First-principles data

HfO$_2$:Ba (Pca2₁, 3.12% cation-site substitution, 1.56% of O sites vacant for charge balance), (001) film at -2% biaxial strain, one quasi-random Hf31BaO63 cell, single domain, axis 1 the long one and 3 along the polarization as counted from fluorite by PBEsol (remark: not checked against measurements) -> elastic constant C44 92 GPa, elastic constant C55 95 GPa, elastic constant C66 135 GPa